Calculated properties

film of Ag(001) on rutile-structured TiO2(110)
functional: r2SCAN+rVV10
equilibrium interfacial distance d0: 1.89 Å

film of Al(111) on NaF(110)
functional: r2SCAN+rVV10
equilibrium interfacial distance d0: 2.39 Å

film of Ru(0001) on AlF3(10−10)
functional: r2SCAN+rVV10
equilibrium interfacial distance d0: 2.98 Å

film of CuPd(110) on SrO-terminated SrTiO3(001)
functional: r2SCAN+rVV10
equilibrium interfacial distance d0: 2.39 Å